Crystal & Space group & Method & Computed band gap [eV] \\
\hline
HfTeH2 & R3m & optB88-vdW & 0.45 \\